| compound | system | functional | remark | segregation energy at the preferred site with respect to the substitutional position in bulk Cu (negative = exothermic) [eV] |
|---|---|---|---|---|
| Sb solute atom at the [001] symmetric tilt Σ5 (210) grain boundary in face-centred cubic Cu | one impurity atom per 0.86 nm² | r2SCAN | this method missed its lab check | -0.93 |